{"compound": "Mo1 S2 Se2 Ti1", "space_group": "P3m1", "system": "neutral sulfur monovacancy (VS) (next to 3 Ti), 24-atom cell, μi = μi(pure element)", "method": "DFT-LDA", "remark": "doubtful: it includes the strain energy of another functional's geometry", "formation energy E_f [eV]": 2.1}
{"compound": "tungsten molybdenum carbide WMo2C3", "space_group": "P-6m2", "system": "neutral hydrogen interstitial defect (H_i), 24-atom cell, μi = μi(pure element)", "method": "r²SCAN", "formation energy E_f [eV]": 0.6}
{"compound": "Mg4AlSb", "space_group": "R-3m", "system": "neutral Mg vacancy (10-fold site), 24-atom cell, from the pure elements", "method": "PET-MAD-S 1.6 (machine-learned potential)", "formation energy E_f [eV]": 1.3}
{"compound": "Hf4N3", "space_group": "I4/mmm", "system": "neutral N vacancy (site 2 of 2), 35-atom cell, Hf-rich", "method": "GGA-PBEsol", "formation energy E_f [eV]": 0.2}
{"compound": "Hf2SSe3", "space_group": "P3m1", "system": "neutral Se-on-S antisite, under -2% of biaxial strain in the (0001) plane, 24-atom cell, from the pure elements", "method": "MS2", "remark": "doubtful: it includes the strain energy of another functional's geometry", "formation energy E_f [eV]": 0.5}
{"compound": "MgZn5O6", "space_group": "R3", "system": "neutral Zn vacancy (site 3 of 3), 24-atom cell, from the pure elements", "method": "PW91", "remark": "doubtful: it includes the strain energy of another functional's geometry", "formation energy E_f [eV]": 5.6}
{"compound": "ilmenite-type NaNbO3", "space_group": "R-3", "system": "neutral niobium monovacancy (VNb), 40-atom cell, μi = μi(pure element)", "method": "GGA-PBE", "remark": "doubtful: it includes the strain energy of another functional's geometry", "formation energy E_f [eV]": 16.9}
{"compound": "Ba3Sr2Ta2Nb2O15", "space_group": "P3m1", "system": "neutral O vacancy (site 1 of 5), 24-atom cell, from the pure elements", "method": "GGA-PBE", "remark": "doubtful: it includes the strain energy of another functional's geometry", "formation energy E_f [eV]": 5.7}
{"compound": "Al2AsSb", "space_group": "R3m", "system": "neutral Al vacancy (next to 3 As and 1 Sb), under +1.5% of biaxial strain in the (0001) plane ({111} on the underlying cubic axes), 52-atom cell, from the pure elements", "method": "PET-OMAD-S (machine-learned potential)", "formation energy E_f [eV]": 2.9}
{"compound": "2H delafossite CuInO2", "system": "neutral copper monovacancy (VCu), 32-atom cell, μi = μi(pure element)", "method": "GGA-PBEsol", "formation energy E_f [eV]": 1.2}
{"compound": "Se5 Ta2 Te3 W2", "space_group": "P3m1", "system": "neutral tellurium-on-tungsten antisite (TeW) (next to 6 Se), 36-atom cell, μi = μi(pure element)", "method": "optB88-vdW", "remark": "doubtful: it includes the strain energy of another functional's geometry", "formation energy E_f [eV]": 4.2}
{"compound": "cobalt nickel silicide CoNi3Si8", "space_group": "Cmmm", "system": "neutral silicon monovacancy (VSi) (next to 4 Ni), 24-atom cell, μi = μi(pure element)", "method": "PET-OMat-S (machine-learned potential)", "formation energy E_f [eV]": 1.3}
{"compound": "iron cobalt silicide FeCoSi4", "space_group": "R-3m", "system": "neutral cobalt monovacancy (VCo), 24-atom cell, μi = μi(pure element)", "method": "GGA-PBE", "formation energy E_f [eV]": 2.1}
{"compound": "lanthanum nickel silicide LaNiSi", "space_group": "I4_1md", "system": "neutral lanthanum monovacancy (VLa), 30-atom cell, μi = μi(pure element)", "method": "DFT-LDA", "formation energy E_f [eV]": 4.4}
{"compound": "Ge6 Si5 Sn1", "space_group": "P3m1", "system": "neutral germanium monovacancy (VGe) (site 1 of 6), 36-atom cell, μi = μi(pure element)", "method": "GGA-PBEsol", "formation energy E_f [eV]": 2.6}
{"compound": "rock salt LaAs", "system": "neutral oxygen interstitial defect (O_i), 32-atom cell, La-rich growth conditions", "method": "vdW-DF", "remark": "doubtful: it includes the strain energy of another functional's geometry", "formation energy E_f [eV]": -2.4}